In5Ga3O12 (P63/mmc), (10-10) surface
functional: DFT (r2SCAN)
surface formation energy: 1.24 J/m²

Sr16LaHf15O47F (P1)
functional: r²SCAN0
net spin moment: 0.00 Bohr magnetons per atom

Y4Ga2O9 (P21/c), (101) surface
functional: DFT (r2SCAN)
surface formation energy: 0.95 J/m²

TiCuSi (I4/mmm)
functional: DFT (r2SCAN)
mean atomic volume: 13.7 A^3/atom

AgAlSi2As4 (I-4), H at an interstitial site
functional: the study of a defect (r²SCAN, against HSE06's band edges)
defect formation energy for a midgap Fermi level, minimized over the allowed atomic chemical potentials: 1.67 eV

IrPd11Au4Sn10Sb6 (P-3m1)
functional: DFT (LDA)
mean atomic volume: 19.9 A^3/atom

CoBe12 (I4/mmm)
functional: DFT (r2SCAN)
mass density: 2.67 g/cm3
formation energy with respect to competing phases: 59 meV/atom
atomisation energy per atom: 3.88 eV atom⁻¹
Fermi-level density of states: 0.15 per eV per atom
measured: density = 2.493 g/cm³ (X-ray density)

Lu3CuSiS7 (P63)
functional: hybrid DFT (HSE06)
calculated E_gap: 3.09 eV

Ca6Zr7Tc(BO3)14 (R-3)
functional: DFT (r2SCAN)
remark: the magnetic order is undecided
site magnetic moment (max.): 3.64 μB
saturation magnetisation μ_0M_s: 0.07 T
FM stabilisation energy against the most favourable competing order: -1 meV per magnetic atom

ZrAgZn(21-30) (P63/mmc)
functional: DFT (r2SCAN)
surface formation energy: 1.72 J/m²

Ta3Co10Ni2Ge (Fmmm)
functional: DFT (r2SCAN)
mean atomic volume: 11.7 A^3/atom

SrCaO2 (P4/mmm)
functional: r²SCAN0
calculated direct band gap: 6.02 eV
mass density: 4.30 g/cm3
formation energy with respect to competing phases: 55 meV/atom

Y3Ni4Sn13 (Pm-3n)
functional: r²SCAN+U
bulk modulus B: 81 GPa

CsPd2Se2 (I4/mmm)
functional: DFT (r2SCAN)
net spin moment: 0.00 Bohr magnetons per atom

W2SeS3 (Pbcm)
functional: hybrid DFT (HSE06)
calculated E_gap: 1.52 eV

perovskite BaZrS3
functional: DFT (r2SCAN)
mass density: 4.35 g/cm3
formation energy with respect to competing phases: -25 meV/atom
atomisation energy per atom: 5.44 eV atom⁻¹

Ti3Re2C4 (R-3m)
functional: DFT (r2SCAN)
ΔHf: -0.61 eV atom⁻¹

CaRh (Pm-3m)
functional: DFT (r2SCAN)
ΔHf: -0.27 eV atom⁻¹

SiO2(110) (I-42d)
functional: DFT (r2SCAN)
surface formation energy: 2.27 J/m²
measured: SiO2 (amorphous, fused silica): mean surface energy = 0.3 J/m² (approximate, solid-vapour)

K11Zn8InF28 (C2/m)
functional: r²SCAN+rVV10
shear modulus G: 28 GPa
Young's modulus: 74 GPa

GdIn3Ga8F36 (P-3)
functional: DFT (r2SCAN)
mean atomic volume: 13.6 A^3/atom

YPd5Bi2 (I4/mmm), face: (0 0 1)
functional: DFT (r2SCAN)
average surface energy of the equilibrium crystal shape: 0.35 J/m²
Wulff area fraction of the main facet family: 78 %
flatness of the Wulff polyhedron: 6.89
particle elongation (Gibbs–Wulff construction): 1
sphericity Ψ of the equilibrium particle shape: 0.54
formation energy E_f of 5 nm NPs: -0.432 eV atom⁻¹

As7I3 (P-3), interstitial H
functional: the study of a defect (r²SCAN+rVV10, against HSE06's band edges)
defect formation energy for a midgap Fermi level, minimized over the allowed atomic chemical potentials: 0.79 eV

BaSr3Ti2Ge2O12 (P4/mmm)
functional: DFT (r2SCAN)
net spin moment: 0.00 Bohr magnetons per atom